{"formula": "tetragonal WV4", "sg": "I4/m, No. 87", "case": "+2% biaxial strain parallel to (001)", "xc": "MVS", "near-Fermi-level density of states (DOS, window half-width ≈ 0.2 eV) [states/eV per atom]": 1.320}
{"formula": "monoclinic Hf2ReS3Se3", "sg": "Cm, No. 8", "case": "(001)-plane biaxial strain: +1%, cell clamped out of plane", "xc": "r2SCAN+D3(BJ)", "near-Fermi-level density of states (DOS, window half-width ≈ 0.2 eV) [states/eV per atom]": 0.165, "E(ε) − E(0) [meV per atom]": 1.488, "average in-plane normal stress (+ tensile, − compressive) [GPa]": 1.083}
{"formula": "tetragonal TiRhCu2", "sg": "I4/mmm, No. 139", "case": "under uniaxial strain of -3% in the [100] direction", "xc": "LDA (VWN)", "near-Fermi-level density of states (DOS, window half-width ≈ 0.2 eV) [states/eV per atom]": 0.413, "⟨vF⟩ [10⁵ m/s]": 3.804}
{"formula": "hexagonal CaRh3Ge2", "sg": "P6/mmm, No. 191", "xc": "optB88-vdW", "remark": "doubtful", "near-Fermi-level density of states (DOS, window half-width ≈ 0.2 eV) [states/eV per atom]": 0.320}
{"formula": "Mo3Ge", "sg": "P63/mmc", "xc": "PBEsol+SOC", "near-Fermi-level density of states (DOS, window half-width ≈ 0.2 eV) [states/eV per atom]": 0.669}
{"formula": "rhombohedral IrSn", "sg": "R-3m, No. 166", "xc": "LDA (VWN)", "near-Fermi-level density of states (DOS, window half-width ≈ 0.2 eV) [states/eV per atom]": 0.616, "⟨vF⟩ [10⁵ m/s]": 5.350}
{"formula": "tetragonal Y5Cu4Ga", "sg": "P4/mmm, No. 123", "xc": "DFT (PBEsol)", "near-Fermi-level density of states (DOS, window half-width ≈ 0.2 eV) [states/eV per atom]": 0.609}
{"formula": "Sr2Pd3ZnGe4", "sg": "P-4m2", "case": "+0.5% uniaxial strain along [001]", "xc": "HSE06 hybrid DFT", "near-Fermi-level density of states (DOS, window half-width ≈ 0.2 eV) [states/eV per atom]": 0.366, "E(ε) − E(0) [meV per atom]": 0.176, "uniaxial stress (+ tensile, − compressive) [GPa]": 0.338}
{"formula": "CaMgZnSi2", "sg": "I-4m2", "case": "on the lattice of CaAgZnSi2", "xc": "WC", "near-Fermi-level density of states (DOS, window half-width ≈ 0.2 eV) [states/eV per atom]": 0.306}
{"formula": "Ta3W3Ti2", "sg": "Immm", "case": "at 16 GPa", "xc": "r2SCAN+D3(BJ)-ATM", "near-Fermi-level density of states (DOS, window half-width ≈ 0.2 eV) [states/eV per atom]": 0.955}
{"formula": "tetragonal CaFe2C2", "sg": "I4/mmm, No. 139", "case": "at 2 GPa", "xc": "r2SCAN+SOC", "near-Fermi-level density of states (DOS, window half-width ≈ 0.2 eV) [states/eV per atom]": 0.499}
{"formula": "orthorhombic Au5SnAs2", "sg": "Immm, No. 71", "xc": "r2SCAN+rVV10", "near-Fermi-level density of states (DOS, window half-width ≈ 0.2 eV) [states/eV per atom]": 0.349}
{"formula": "monoclinic PtLi5", "sg": "C2/m, No. 12", "xc": "optPBE-vdW", "near-Fermi-level density of states (DOS, window half-width ≈ 0.2 eV) [states/eV per atom]": 0.388}
{"formula": "orthorhombic LuScMn4C4", "sg": "F222, No. 22", "case": "+1.2% biaxial strain parallel to (001)", "xc": "MVS", "near-Fermi-level density of states (DOS, window half-width ≈ 0.2 eV) [states/eV per atom]": 0.752}
{"formula": "trigonal CaYLi2Sn2", "sg": "P-3m1, No. 164", "xc": "r2SCAN+D3(BJ)", "near-Fermi-level density of states (DOS, window half-width ≈ 0.2 eV) [states/eV per atom]": 0.419}
{"formula": "hexagonal U2Zr", "sg": "P6/mmm, No. 191", "xc": "DFT (PBEsol)", "near-Fermi-level density of states (DOS, window half-width ≈ 0.2 eV) [states/eV per atom]": 1.980, "⟨vF⟩ [10⁵ m/s]": 2.041}
{"formula": "Rh2NiCuAl6", "sg": "Amm2", "xc": "r2SCAN meta-GGA", "remark": "doubtful", "near-Fermi-level density of states (DOS, window half-width ≈ 0.2 eV) [states/eV per atom]": 0.300}
{"formula": "rhombohedral MoAlO2", "sg": "R-3m, No. 166", "case": "at 16 GPa", "xc": "r2SCAN meta-GGA", "near-Fermi-level density of states (DOS, window half-width ≈ 0.2 eV) [states/eV per atom]": 0.230, "⟨vF⟩ [10⁵ m/s]": 7.088}
{"formula": "hexagonal TaNbPd6", "sg": "P-6m2, No. 187", "case": "(11-20)-plane biaxial strain: +2%, cell clamped out of plane", "xc": "HSE06 hybrid DFT", "near-Fermi-level density of states (DOS, window half-width ≈ 0.2 eV) [states/eV per atom]": 0.392}
{"formula": "W2Ru3Ni", "sg": "Cm", "case": "-2.4% biaxial strain in the (100) plane", "xc": "r2SCAN+SOC", "near-Fermi-level density of states (DOS, window half-width ≈ 0.2 eV) [states/eV per atom]": 0.951}
{"formula": "TiCo4Pt", "sg": "F-43m", "xc": "vdW-DF-C09", "near-Fermi-level density of states (DOS, window half-width ≈ 0.2 eV) [states/eV per atom]": 1.570, "DOS spin polarization near EF [%]": -72.26, "largest atomic spin magnetic moment [μ_B]": 1.403}
{"formula": "orthorhombic Ba2Pd3O5", "sg": "Cmmm, No. 65", "case": "at 15 GPa", "xc": "DFT (PBEsol)", "near-Fermi-level density of states (DOS, window half-width ≈ 0.2 eV) [states/eV per atom]": 0.541}
{"formula": "tetragonal Mo5Ni4", "sg": "I4/mmm, No. 139", "xc": "DFT (PBEsol)", "near-Fermi-level density of states (DOS, window half-width ≈ 0.2 eV) [states/eV per atom]": 0.894}
{"formula": "cubic Ta7Co", "sg": "Pm-3, No. 200", "case": "+0.75% biaxial strain parallel to (001)", "xc": "DFT (PBEsol)", "near-Fermi-level density of states (DOS, window half-width ≈ 0.2 eV) [states/eV per atom]": 1.003, "E(ε) − E(0) [meV per atom]": 2.062, "average in-plane normal stress (+ tensile, − compressive) [GPa]": 2.699}